MS0 run on Y₂Co₃RuGe₄ (P4̄m2, no. 115) (remark: doubtful) finished: magnetic moment = 0.10 μB per atom
AM05 run on Bi₂FeScO₆ (P4/mmm, no. 123) finished: magnetic moment = 0.19 μB per atom
GGA-PBEsol run on TiMoNi₄Ag₂ (P4̄m2, no. 115) finished: magnetic moment = 0.43 μB per atom
GGA-PBEsol run on Cr₃Al₄ (I4/mmm, no. 139) finished: magnetic moment = 0.27 μB per atom